First-principles data

crystal	system	functional	remark	O 1s core ionization energy (relative to the vacuum level of the surface with no adsorbate, calibrated using one experimental peak) [eV]	O 1s chemical shift referenced to the substrate's own O 1s line [eV]
hydroxylated monoclinic ZrO2(-111), with 4.5 bridging OH per nm²	surface O atom (bonded to Zr, and to Zr of the adsorbate; accepting an H bond from O; 0.4 Å above the adsorbate-free surface's top heavy atom) beside the adsorbed product of the step O-Zr(NMe2)3* + H2O → O-Zr(NMe2)2(OH)* + HNMe2 (earlier: Zr(NMe2)4 binds at O-H and loses NMe2 as HNMe2), coverage 0.75 per nm²	PBEsol ΔSCF on r²SCAN+rVV10 geometries	its lab check passed, but had no case like this; the product may have lower forms	534.73	-0.10